Calculated properties

At the DFT (r2SCAN) level, NbPdRh2 in P4/mmm shows an absorption of a small sphere in water (400 to 700 nm) of 6.3 μm²/μm³ and an absorption of a small sphere in water (700 to 1350 nm) of 2.4 μm²/μm³.